First-principles data

## Co3CuNi2W2 [#5]
r²SCAN results
mean distance from Ni to its 14 nearest neighbours: 2.649 Å
mean distance from Cu to its 14 nearest neighbours: 2.651 Å

## Al5CuNiRu3 [#6]
r²SCAN results
mean distance from Ni to its 14 nearest neighbours: 2.713 Å
mean distance from Cu to its 14 nearest neighbours: 2.748 Å